Computed values

rock-salt cadmium monoxide, ε$_{biax}$ = +1% in the (001) plane by r²SCAN => density of states within about 0.2 eV of the Fermi energy 0.052 states/eV per atom, energy relative to the unstrained structure 1.611 meV atom⁻¹, avg. in-plane stress (+ = tension) 2.080 GPa
ditantalum boride (Ta$_2$B) (space group I4/mcm), uniaxial [100] strain of +3% by HSE06 => density of states within about 0.2 eV of the Fermi energy 0.341 states/eV per atom
WCo (space group Pm-3m) by TPSS (remark: not the ground state) => density of states within about 0.2 eV of the Fermi energy 1.264 states/eV per atom, mean Fermi velocity ⟨v$_F$⟩ 3.436 10⁵ m/s, degree of spin polarisation around E$_F$ -21.19 %, largest local magnetic moment (spin contribution) 1.541 μ_B
LiZrPtIn (space group P4/nmm) by PBEsol => density of states within about 0.2 eV of the Fermi energy 0.176 states/eV per atom, G$_H$ 42.80 GPa, E$_{VRH}$ 112.5 GPa, elastic constant C$_{11}$ 179.3 GPa, elastic constant C$_{12}$ 60.55 GPa, elastic constant C$_{13}$ 66.50 GPa
AuIn$_2$BiSe$_2$ (space group I-4m2) by r²SCAN => density of states within about 0.2 eV of the Fermi energy 0.085 states/eV per atom
Ru$_2$Co$_2$Ni (space group I4mm) by MGGAC => density of states within about 0.2 eV of the Fermi energy 1.065 states/eV per atom, degree of spin polarisation around E$_F$ -19.44 %, largest local magnetic moment (spin contribution) 1.938 μ_B
Ni$_2$CuSn (space group Fm-3m) by rev-vdW-DF2 => density of states within about 0.2 eV of the Fermi energy 0.529 states/eV per atom, mean Fermi velocity ⟨v$_F$⟩ 6.356 10⁵ m/s
CsGaCl$_3$ (space group Pm-3m), relaxed from Pm-3m by r²SCAN => density of states within about 0.2 eV of the Fermi energy 0.165 states/eV per atom, G$_H$ 16.27 GPa, E$_{VRH}$ 42.24 GPa, elastic constant C$_{11}$ 53.32 GPa, elastic constant C$_{12}$ 25.65 GPa, elastic constant C$_{44}$ 18.13 GPa
TaRh$_3$Co$_3$Al (space group Amm2) by TPSS => density of states within about 0.2 eV of the Fermi energy 0.872 states/eV per atom
Ti$_3$MnPd$_4$ (space group P4/mmm) by SG4 => density of states within about 0.2 eV of the Fermi energy 0.636 states/eV per atom
AgCu (space group R-3m), +0.75% uniaxial strain along [0001] by LDA => density of states within about 0.2 eV of the Fermi energy 0.290 states/eV per atom, mean Fermi velocity ⟨v$_F$⟩ 12.13 10⁵ m/s
CaRh$_3$Ge$_2$ (space group P6/mmm), -3% [0001] uniaxial strain, lateral dimensions fixed by PBEsol (remark: doubtful: the k-mesh, or the interpolation on it, may be too coarse) => density of states within about 0.2 eV of the Fermi energy 0.298 states/eV per atom
V$_5$Se$_2$ (space group I4/mmm) by TASK => density of states within about 0.2 eV of the Fermi energy 0.788 states/eV per atom
Fe$_5$Co$_2$Ni (space group Cmm2), uniaxial [100] strain of -2% by SOGGA => density of states within about 0.2 eV of the Fermi energy 1.125 states/eV per atom, degree of spin polarisation around E$_F$ -33.31 %, largest local magnetic moment (spin contribution) 2.413 μ_B
Mn$_2$Co$_4$AlGe (space group P4/mmm) by r²SCAN+rVV10 => density of states within about 0.2 eV of the Fermi energy 0.435 states/eV per atom, degree of spin polarisation around E$_F$ 62.44 %, largest local magnetic moment (spin contribution) 3.097 μ_B
Al$_2$CoCu$_2$ (space group I4/mmm) by MS-PBEl => density of states within about 0.2 eV of the Fermi energy 0.266 states/eV per atom, degree of spin polarisation around E$_F$ 24.04 %, largest local magnetic moment (spin contribution) 0.653 μ_B
Sc$_2$Cu$_6$Ge (space group C2/m), uniaxial [100] strain of +1.5% by AM05 => density of states within about 0.2 eV of the Fermi energy 0.547 states/eV per atom
Ga2 Sc2 Se3 Te3 (space group No. 10) by r²SCAN+D3(BJ) => density of states within about 0.2 eV of the Fermi energy 0.172 states/eV per atom, G$_H$ 19.41 GPa, E$_{VRH}$ 48.31 GPa, Voigt-Reuss-Hill Poisson ratio ν$_{VRH}$ 0.244
W4Ru3Al (space group Pmmm) by rMS-RPBEl => density of states within about 0.2 eV of the Fermi energy 1.096 states/eV per atom
Lu$_3$Ru$_2$Zn$_4$ (space group C2/m), lattice fixed to that of La$_3$Ru$_2$Zn$_4$ by PBEsol => density of states within about 0.2 eV of the Fermi energy 0.558 states/eV per atom, G$_H$ 18.02 GPa, E$_{VRH}$ 45.11 GPa, Voigt-Reuss-Hill Poisson ratio ν$_{VRH}$ 0.252, isotropic aggregate V$_P$ 2.508 km/s, v$_t$ (polycrystal) 1.444 km/s
hexagonal chromium heminitride, uniaxial [0001] strain of -2.4% by revTPSS => density of states within about 0.2 eV of the Fermi energy 0.988 states/eV per atom
PrScOS$_2$ (space group P4/nmm) by r²SCAN (remark: doubtful: the cell isn't fully relaxed) => density of states within about 0.2 eV of the Fermi energy 0.516 states/eV per atom, degree of spin polarisation around E$_F$ 90.20 %, largest local magnetic moment (spin contribution) 1.742 μ_B
Ru5RhPt2 (space group P3m1) by r²SCAN => density of states within about 0.2 eV of the Fermi energy 0.999 states/eV per atom
Co$_4$NiPd$_3$ (space group R-3m) by AM05 => density of states within about 0.2 eV of the Fermi energy 1.150 states/eV per atom, degree of spin polarisation around E$_F$ -74.85 %, largest local magnetic moment (spin contribution) 1.848 μ_B